DFT results

When Cr2NiCN in Cmc21 is calculated with GGA-PBEsol (remark: doubtful: the cell and its end members may not have kept one structure), the energy of mixing from Cr3CN and Ni3CN in the Cmcm structure is -21.60 meV/atom.

When LiNi<sub>2</sub>Si (lithium nickel silicide) in Fm-3m is calculated with r2SCAN+rVV10, the volume is 10.2 Å³ per atom.

We ran GGA-PBEsol on Cs<sub>3</sub>RbMg<sub>4</sub>P<sub>4</sub> (cesium rubidium magnesium phosphide) in I4mm and found that its mean electron effective mass is 0.41 electron masses.

When Ba1 Cr1 Nb1 O6 Sr1 in F-43m is calculated with GGA-PBEsol (remark: not the ground state), the net magnetic moment is 0.30 μB per atom.

When a (110)-oriented surface of fluorite-type mercury(II) fluoride (21.5 Å slab) is calculated with vdW-DF, the surface energy is 0.59 J/m².

We ran rev-vdW-DF2 on GaInSe3 in Cmc21 and found that its volume is 26.0 Å³ per atom.

When a neutral indium-on-gallium antisite defect (next to 4 Sb) in As1 Ga3 In3 Sb5 in Cm (simulation box of 36 atoms) is calculated with r²SCAN, the mean outward shift of the defect site's first shell of neighbours is 0.128 Å and the largest shift of a host atom is 0.135 Å.

We ran TM on intermetallic Zr<sub>3</sub>Ti<sub>5</sub>Au<sub>2</sub>Ag<sub>2</sub> in Imm2 and found that its density of states within about 0.4 eV of the Fermi level is 0.771 states/eV per atom.

When a (010)-oriented surface of Rb<sub>2</sub>SrSn<sub>2</sub>Se<sub>4</sub> (rubidium strontium tin selenide) in C2/m (6.3 Å slab) is calculated with r2SCAN+D3(BJ)-ATM, the electron affinity is 2.61 eV.

When Ti substituting for In (site 1 of 4) in In4Al3PAs6 in R3m (1 in 12) is calculated with HSE06, the theoretical gap between filled and empty levels is 1.280 eV, the net spin moment of the cell is 1 μB and the largest spin moment on one atom is 0.871 μB.

We ran HISS on a (001)-oriented surface of Tl<sub>2</sub>ZnF<sub>4</sub> (thallium zinc fluoride) in I4/mmm (6.9 Å slab) and found that its theoretical band gap is 5.57 eV.

When a (11-20)-oriented surface of intermetallic WCo in R-3m (5.4 Å slab) is calculated with PBEsol+DMFT, the largest lasting moment of a d shell in the paramagnet is 0.517 μB, the largest instantaneous moment of a d shell is 1.546 μB and the mass enhancement of the quasiparticles is 1.697.